Compound & Case & Method & Remark & Greatest depth of the Xe (below the host's highest atom, negative above it) [Å] & Closest approach of the projectile to any F atom [Å] & Closest approach of the projectile to any O atom [Å] & Closest approach of the projectile to any Si atom [Å] \\
\hline
rearranged form of amorphous SiO2 with F & one impact of a neutral 25 eV Xe atom, incident along the normal, aimed at a point 0.1 Å from the highest Si atom, on a line that passes 0.89 Å from F 0.8 Å above the top and 0.10 Å from Si 0.4 Å below the top, slab at 0 K & r²SCAN molecular dynamics & one trajectory, not a mean; a learned potential made the glass & -0.06 & 2.07 & 2.23 & 2.03 \\